Crystal & System & Method & Remark & Result \\
\hline
bare tungsten(110) & tetrakis(dimethylamido)hafnium adsorbed on a full inhibitor layer of tris(dimethylamino)(methyl)silane (bound by SiMe(NMe2)3 → SiC5H15N2* + C2H6N*; 1.3 per nm²), lateral cell area: 1.48 nm² & optB88-vdW//r2SCAN+rVV10 & not checked against measurements; the inhibitors move aside, over an unknown barrier & E_ads of the molecule (negative = bound) -1.08 eV \\
HfO2 (amorphous, bare surface) & reaction Mo(CO)6 → MoC6O6* (in which its C bonds to the surface's O), lateral cell area: 1.19 nm² & r2SCAN+rVV10 & one patch of a glass that a learned potential made & Bader charge of the reacting C atom at the transition state 1.02 e \\
bare Ru(0001) & reaction CCTBA → Co2(CO)5(C6H10)* + CO* (CCTBA = dicobalt hexacarbonyl tert-butylacetylene) at a full inhibitor layer of aniline (bound by aniline → C6H6N* + ½ H2; 1.9 per nm²), 1.57 nm² cell, gas at 10 Pa & transition-state theory on optB88-vdW//r2SCAN+rVV10 & not checked against measurements; from a constrained structure, not a true saddle; other bonds change too; the top may be a constrained point on the way into the layer; with estimated vibrations & common logarithm of the rate coefficient for the reverse process (per second) at 250 °C -11.5 \\
bare TiN(100) slab & MoCl5 adsorbed on a full inhibitor layer of phenylphosphonic acid (bound by PhPO3H2 → PC6H6O3* + ½ H2; 4.5 per nm²), lateral cell area: 1.78 nm² & transition-state theory on optB88-vdW//r2SCAN+rVV10 & not checked against measurements; each molecule is taken to wait as the bound ion; the adsorbed precursor is ionized, so this holds only at about one per cell; with estimated vibrations & activation energy for molecular desorption from the Arrhenius equation at 400 °C 1.60 eV; log10 of the molecular desorption rate constant in s⁻¹ at 250 °C 1.4; log10 of the molecular desorption rate constant in s⁻¹ at 400 °C 4.9; log10 of the molecular desorption rate constant in s⁻¹ at 550 °C 7.0 \\
bare copper(111) & tetrakis(dimethylamido)hafnium adsorbed on a full inhibitor layer of butanoic acid (bound by nPrCOOH → C4H7O2* + ½ H2; 6.1 per nm²), less one molecule per cell,, lateral cell area: 1.48 nm² & rev-vdW-DF2//r2SCAN+rVV10 & not checked against measurements & E_ads of the molecule (negative = bound) -0.51 eV \\
dried a-SiO2 with strained, exposed Si sites and 1.4 free OH/nm² & bis(ethylcyclopentadienyl)ruthenium adsorbed on a full inhibitor layer of (dimethylamino)trimethylsilane (bound by SiMe3(NMe2) → SiC3H9* + C2H6N*; 0.7 per nm²), lateral cell area: 1.45 nm² & transition-state theory on ωB97M-V//r2SCAN+rVV10 & not checked against measurements; one patch of a glass that a learned potential made; the slab has a lower form; with estimated vibrations & activation energy for molecular desorption from the Arrhenius equation at 250 °C 1.03 eV; log10 of the molecular desorption rate constant in s⁻¹ at 150 °C 6.0; log10 of the molecular desorption rate constant in s⁻¹ at 250 °C 8.3; log10 of the molecular desorption rate constant in s⁻¹ at 350 °C 9.9 \\
bare molybdenum(110) & reaction WCl5 → WCl* + Cl* + Cl* + Cl* + Cl*, at a gas pressure of 10 Pa, in a 1.12 nm² simulation cell & transition-state theory on rev-vdW-DF2//r2SCAN+rVV10 & this method missed its lab check on sticking probabilities; an upper limit; no saddle was found & log10 of the reaction probability at 250 °C 0.0 \\
a-Si3N4 with 4.3 NH2/nm² and 4.3 NH/nm² & reaction N-H* + Ru(EtCp)2 → N-Ru(EtCp)* + EtCpH (Ru(EtCp)2 = bis(ethylcyclopentadienyl)ruthenium) at a full inhibitor layer of (3-aminopropyl)triethoxysilane (bound by APTES → SiC9H22NO3* + H*; 1.7 per nm²), less one molecule per cell,, lateral cell area: 1.16 nm² & r2SCAN+rVV10 & not checked against measurements; its edge-sharing tetrahedra may be unusually reactive; one patch of a glass that a learned potential made; the slab has a lower form & reaction energy with the products still adsorbed, referenced to the separated reactants 1.03 eV \\
a-Al2O3 (7.2 OH/nm²) & reaction O-[C10H23Si]* + MoO2Cl2 → O-MoOCl2(O[C10H23Si])* at a full inhibitor layer of (dimethylamino)dimethyl(octyl)silane (bound by SiMe2(nOct)(NMe2) + H* → SiC10H23* + C2H7N; 2.7 per nm²), lateral cell area: 1.11 nm² & HSE06-D3(BJ)//r2SCAN+rVV10 & not checked against measurements; an unconfirmed saddle; one patch of a glass that a learned potential made; the slab has a lower form & apparent barrier (transition state vs. separated reactants) 0.55 eV; activation barrier relative to the adsorbed state 1.32 eV \\
OH-terminated a-MoO3 (4.1 OH/nm²) as a model for molybdenum native oxide & MoCl5 adsorbed on a full inhibitor layer of (dimethylamino)trimethylsilane (bound by SiMe3(NMe2) + H* → SiC3H9* + C2H7N; 2.7 per nm²), less one molecule per cell,, lateral cell area: 1.46 nm² & transition-state theory on optB88-vdW//r2SCAN+rVV10 & not checked against measurements; one patch of a glass that a learned potential made; with estimated vibrations & activation energy for molecular desorption from the Arrhenius equation at 400 °C 1.22 eV; log10 of the molecular desorption rate constant in s⁻¹ at 250 °C 5.6; log10 of the molecular desorption rate constant in s⁻¹ at 400 °C 8.2; log10 of the molecular desorption rate constant in s⁻¹ at 550 °C 9.9 \\
OH/4H-SiC(0001) (one OH on every first-layer Si) & reaction Ru(dmbd)(CO)3 → Ru(dmbd)(CO)2* + CO (Ru(dmbd)(CO)3 = tricarbonyl(2,3-dimethylbutadiene)ruthenium), lateral cell area: 0.98 nm² & ωB97M-V//r2SCAN+rVV10 & not checked against measurements; on the hexagonally stacked one of this polytype's two terraces & reaction energy to the fully separated products, referenced to the separated reactants 0.73 eV \\